Computed values

Ge5 Hf1 N8 (#166), P dopant on a N site (PN) (next to 4 Ge), 1 in every 16 substituted | MACE-MPA-0+D3(BJ) (machine-learned potential) | substitutional energy: 1.85 eV